Calculated properties

In3PSb2 in Imm2, #44, (010) slab, t_film = 6.7 Å | HSEsol | EA: 4.39 eV
wurtzite MgTe in P63mc, (10-10) surface, 12.0 Å film | r²SCAN+D3(BJ) | EA: 3.10 eV
ordered Ga0.5Al0.5N in Pmn2_1, #31, (100) slab, t_film = 6.3 Å | DFT-PBE | EA: 3.63 eV
TlCl (thallous chloride) in Fm-3m, #225, (001) slab, t_film = 9.8 Å | DFT-PBE | EA: 2.70 eV